DFT-r2SCAN gives Mg2STe (R3m) an average volume per atom of 27.8 Å3/atom.
DFT-HSE06 predicts that Ga5AlAs4Sb2 (P3m1) (-1.2% biaxial strain in the (0001) plane) has a calculated VBM–CBM gap of 0.49 eV.
DFT-r2SCAN predicts that AlSb5Y4 (I4/m, tetragonal) has an average volume per atom of 29.0 Å3/atom.
HSE06+BSE gives GaScN2 (P-3m1) (on the lattice of GaAlN2) an index of refraction at 589 nm (excitons included) of 2.597.